First-principles data

We ran DFT (r2SCAN) on Ba2PdSn3 (Fmmm) and found that its calculated density is 6.15 g/cm³, its decomposition energy (negative if stable) is 24 meV per atom, its atomisation energy per atom is 3.75 eV per atom and its density of states at the Fermi energy is 0.54 per eV per atom.
We ran Boltzmann equation in PET-OMat, on a structure that the potential relaxed and DFT didn't on Fe2HgO4 (Fd-3m, no. 227) (temperature: 300) (remark: without scattering by spins) and found that its BTE-calculated LTC along the b axis at room temperature using a machine-learning force field (MLFF) is 3.27 W/m-K and its MLIP-based BTE lattice thermal conductivity along c at room temperature is 3.27 W/m-K.
We ran DFT (r2SCAN) on the (10-12) surface of NdHf2N3 (P-3m1) and found that its surface energy γ is 1.46 J m⁻².
When GaCdAsS (R3m, no. 160) is calculated with a fit to the RPA's screening (on r2SCAN's bands), the inverse range of the dielectric screening is 1.20 Å⁻¹.
When VZr5Sb2 (I4/mcm, no. 140) is calculated with r2SCAN, from the optical spectrum, the ħω_p (Drude) is 2.78 eV.
Experimentally, ZnCu2SiTe4 (tetragonal) has a density of 5.795 g/cm³ (from X-ray cell). Experimentally, ZnCu2SiTe4 (tetragonal, I-42m) has a band gap of 1.47 eV. We ran HSE06+D3 on kesterite ZnCu2SiTe4 and found that its calculated smallest direct gap is 1.71 eV, its calculated density is 5.94 g/cm³ and its decomposition energy (negative if stable) is -10 meV per atom.
We ran r2SCAN+rVV10 on NaSbI4 (C2/m, no. 12) and found that its modulus of rigidity is 7 GPa and its elastic modulus is 18 GPa.
We ran DFT (r2SCAN) on AgCu4Zr(110) surface (F-43m, no. 216) and found that its surface energy γ is 1.90 J m⁻².
When Lu2BaO4 (Pnma, no. 62) is calculated with r2SCANh, the formation energy per atom is -3.59 eV per atom.
When Bi2Ge3Te6 (R3m, no. 160) is calculated with r2SCAN+rVV10, the spin polarization P of the electric current (P < 0 for minority spin) is 0.00 %, the RMS Fermi velocity vF,rms is 2.87 10⁵ m/s, the ħω_p (minimum over directions) is 0.72 eV, the resistivity–mean free path product is 225.9 10⁻¹⁶ Ω m², the ρλ along the best axis is 204.0 10⁻¹⁶ Ω m² and the ρ × λ (worst-case axis) is 287.8 10⁻¹⁶ Ω m².
When SmMnSbO (P4/nmm) is calculated with DFT (r2SCAN) (remark: without scattering by spins), the r2SCAN-BTE κl ∥ a at room temperature is 7.33 W/m-K, the b-axis κl at room temperature obtained by solving the BTE with the r²SCAN functional is 7.33 W/m-K, the κL along c at room temperature (r2SCAN-BTE) is 2.90 W/m-K, the isotropic average of the lattice thermal conductivity tensor at room temperature without isotopic disorder (phonon Boltzmann equation, r2SCAN meta-GGA) is 5.93 W/m-K and the r2SCAN-BTE phonon thermal conductivity at room temperature, maximised over all directions is 7.33 W/m-K.
In experiments on ScTe (P63/mmc), the density is 5.65 g/cm³ (hexagonal, 298 K). We ran DFT (r2SCAN) on NiAs-type ScTe (P63/mmc) and found that its calculated density is 5.58 g/cm³, its decomposition energy (negative if stable) is -12 meV per atom, its atomisation energy per atom is 4.49 eV per atom and its density of states at the Fermi energy is 0.69 per eV per atom.